First-principles data

[r²SCAN+rVV10] parallel bilayer of GaSe-type AlSe on HfSe2 with its upper layer shifted 7/12 of the cell's long diagonal from AbC CaaC stacking, sites lettered from the bottom, anions in capitals, strained to a common lattice, AbC AbbA is at 1/3 (remark: not checked against measurements): energy relative to AbC AbbA stacking = 16.33 meV per unit cell, interlayer spacing d (between the facing atomic planes) = 3.366 Å, electrostatic potential difference (vacuum above minus vacuum below) = 47.1 mV